First-principles data

SiMe4 adsorbed on β-Si3N4(0001) with 6.0 F and 6.0 NH per nm², molecular adsorption, coverage 0.67 nm⁻²
functional: ωB97M-V//r²SCAN+rVV10
remark: not checked against measurements
adsorbate binding energy E_b (more negative = stronger binding): -0.40 eV

α-Al2O3 [R-3c], Ca on Al's site, net spin 1 μB at charge 0 and 0 μB at charge -1
functional: r²SCAN
remark: from an extrapolated curve; such values missed their lab check
Franck–Condon energy E_FC in final charge state 0, from the ground-state geometry of initial charge state -1: 0.53 eV
S (q = 0, from the q = -1 geometry): 7.2

gas-phase dissociative electron attachment e⁻ + SnCl3(acac) → SnCl2(acac) + Cl⁻, acac: acetylacetonato
functional: r²SCAN-D4//ωB97X-D3(BJ)
remark: not checked against measurements
reaction threshold energy from thermochemistry at 0 K: -0.14 eV

uptake of one C6H8O7 molecule by [NbO(OH)3(H2O)2](aq) to produce [Nb(C6H6O7)(OH)3](aq) with loss of 3 H2O, ligand, in any protonation state: citrate
functional: r²SCAN-D4/SMD//B3LYP-D4 with 12 explicit outer waters
remark: not checked against measurements, and ωB97M-V/SMD's mean absolute error on binding constants is 1.8 log units
log10(K_eq) at T = 25 °C: 6.3

Co(0001) with its terrace covered by 4.8 Cl per nm², etch step *CoCl2 + *Cl → CoCl3(g) (the Co is an adatom, and takes Cl from the terrace), surface unit cell of 0.84 nm²
functional: RPBE//r²SCAN+rVV10
remark: not checked against measurements
reaction energy with the products still adsorbed: 0.10 eV

gaseous SiH3(OCH2CF3), name: (2,2,2-trifluoroethoxy)silane
functional: r²SCAN-D4//ωB97X-D3(BJ)
remark: not checked against measurements
vertical ionisation energy (VIE): 10.57 eV
adiabatic ionization potential (cation consists of loosely bound fragments): 10.24 eV

loss of one F atom from adsorbed SiClF to the surface, forming SiCl* and F*, on Si-terminated WSi2(112) in the tetragonal phase
functional: harmonic transition-state theory on optB88-vdW//rev-vdW-DF2
remark: the same calculation in rev-vdW-DF2 missed its lab check on barriers
base-10 logarithm of the forward reaction rate constant in s⁻¹ at 200 °C: 4.7
base-10 logarithm of the forward reaction rate constant in s⁻¹ at 300 °C: 6.1
base-10 logarithm of the forward reaction rate constant in s⁻¹ at 400 °C: 7.1
base-10 logarithm of the per-site reverse rate constant in s⁻¹ at 300 °C and unit coverages: 4.2

Ru [#194], off-center H on Ru's site
functional: RPBE + defect scattering theory
direction-averaged residual resistivity per atomic percent in the dilute limit: 7.14 μΩ cm per at.%